rhombohedral Co1 Mg1 Ni3 O8 (space group R-3m) / DFT (PBEsol) / density of states within about 0.4 eV of the Fermi energy: 0.678 states/eV per atom
RuNi2Pt2Pd (space group I4mm) / r2SCAN meta-GGA / density of states within about 0.4 eV of the Fermi energy: 1.181 states/eV per atom / near-EF spin polarization: -30.46 % / largest single-site spin moment (m_max): 0.914 μB